Computed values

Crystal, Space group, System, Theory, Result
AlMoNb14, "P4/mmm, tetragonal", -, DFT (r2SCAN), volume 17.7 A^3/atom
Tl2PtI6O18, "R-3, rhombohedral", -, DFT (r2SCAN), electron occupation of the 5p subshell per iodine atom 2.2; centre of gravity of the occupied I 5p states with respect to the top of the valence band -5.52 eV; electron occupation of the 2p subshell per oxygen atom 4.8; centre of gravity of the occupied O 2p states with respect to the top of the valence band -2.95 eV
Ca3EuMn2O8, P4mm, 151Eu Mössbauer spectrum, DFT (r2SCAN), Eu Mössbauer shift δ (w.r.t. EuF3) -4.9 mm/s
PmLaTl2S4, "P2/m, monoclinic", -, r2SCAN+rVV10, formation energy -1.71 eV atom⁻¹
MgHg4S5, P3m1, -, r2SCAN+rVV10, compression modulus 61 GPa
PuFrF6, "R-3, rhombohedral", -, DFT (r2SCAN), formation energy -3.40 eV atom⁻¹
ZnMnGa4S8, C2, -, DFT (r2SCAN), energy above hull (E_hull) 1 meV atom⁻¹; cohesive energy 3.74 eV atom⁻¹; crystallographic density D_x 3.64 g/cm^3
ZrTa6C3S6, C2/m, -, DFT (r2SCAN), formation energy -1.13 eV atom⁻¹
Zn2RhMg3Y3, "P-62m, hexagonal", -, DFT (r2SCAN), ε_1 at 633 nm -8.5; absorptive part ε_2 of the complex permittivity for 633 nm light 15
SrZrP2O8, "P-1, triclinic", -, DFT (r2SCAN), rigidity modulus 47.2 GPa; modulus of elasticity 116 GPa; Poisson ratio 0.23; crystallographic density D_x 3.91 g/cm^3; bulk modulus B 65.0 GPa; A_U 0.93
RhPbKO4, "Imma, orthorhombic", -, DFT (r2SCAN), electron occupation of the 4d subshell per rhodium atom 7.1; centre of gravity of the occupied Rh 4d states with respect to the top of the valence band -2.45 eV; electron occupation of the 2p subshell per oxygen atom 4.9; centre of gravity of the occupied O 2p states with respect to the top of the valence band -3.32 eV
PtRuZr2Sb2, "I-42d, tetragonal", -, DFT (r2SCAN), effective mass of electrons in the (001) plane 1.0 m0; m_e* along c 2.1 m0
RuRh2In4, I4/mmm, -, DFT (r2SCAN), volume 18.4 A^3/atom
TiTaNb3, C2/m, -, DFT (r2SCAN), elastic constant C46 5.8 GPa
LuNa9Si4S12, "C2, monoclinic", -, r2SCAN shifted to the HSE06 gap, refractive index along a* (λ = 589 nm) 2.08; refractive index n in the crystallographic c direction at λ = 589 nm 2.18; refractive index n_b at 589 nm 2.18
AlNi5Sc4, "P4/mmm, tetragonal", -, DFT (r2SCAN), "abs. cross section per particle volume (small sphere in water, 400–700 nm) 20 μm²/μm³; abs. cross section per particle volume (small sphere in water, 700–1350 nm) 8.9 μm²/μm³"